First-principles data

compound & symmetry & functional & energy of formation [eV/atom] \\
\hline
Pb2Hf5N4 & P-3m1 & r²SCAN+rVV10 & -1.42 \\